Simulation summary

## MoFe₂InN (P4/mmm)
DFT (r2SCAN) results
ΔEf: -0.03 eV/atom

## K₂SO₄ (I4/mmm)
hybrid DFT (HSE06) results
calculated band gap: 1.67 eV

## Sc₂InN₃ (Pmmm)
DFT (r2SCAN) results
calculated band gap: 1.12 eV

## TaMoPtNi (Pmmm)
hybrid DFT (HSE06) results
calculated band gap: 0.00 eV

## Li2LaBiSeS3 (Pm)
DFT (r2SCAN) results
theoretical density: 4.772 g/cm^3
average nearest-neighbour interatomic distance: 2.708 Å
a-axis lattice constant: 6.746 Å
cell parameter along the b axis: 4.119 Å
unit cell dimension c: 7.102 Å
β (conventional cell): 108.8 degrees

## CdAt2 (I-42d)
DFT (r2SCAN) results
one-third of the trace of the high-frequency dielectric tensor: 4.731
orientationally averaged refractive index in the long-wavelength limit: 2.175
ne − no: 0.036

## LaZn₃Al (I4mm)
PET-OMat-S (machine-learned potential) results
ΔEf: -0.39 eV/atom

## Au₃Li (P4/mmm), constrained to the Au₃Zn lattice
DFT (r2SCAN) results
remark: without LO-TO splitting
maximum zone-center phonon frequency (no LO-TO splitting): 366 cm^-1

## ordered Ba₀.₅Ca₀.₅AuBi (P3̄m1)
revTPSS results
remark: doubtful: it includes the strain energy of another functional's geometry
ΔEf: -0.70 eV/atom

## CaPtWO6 (P312)
DFT (PBEsol) results
calculated band gap: 1.99 eV

## LaV2CoIr (Cmcm), on the lattice of LaTi2CoIr
DFT (r2SCAN) results
electronic DOS in a window of about ±0.2 eV centered on the Fermi energy: 0.799 states/eV per atom

## ScMgAu₂ (P4/mmm)
DFT (PBEsol) results
ΔEf: -0.73 eV/atom

## ScIn3 (Fm-3m)
DFT (r2SCAN) results
theoretical density: 6.653 g/cm^3
average nearest-neighbour interatomic distance: 3.160 Å
a-axis lattice constant: 7.298 Å
mean distance between the indium site and the 8 closest atoms: 3.160 Å

## Ti3Ru4Al (Pmmm)
vdW-DF3-opt1 results
electronic DOS in a window of about ±0.2 eV centered on the Fermi energy: 0.362 states/eV per atom

## Fe4PdPt3 (I4/mmm)
HSEsol results
calculated band gap: 0.00 eV

## LaZrCu2Sb2 (P-3m1)
r2SCAN+SOC results
V/N: 21.8 Å³ per atom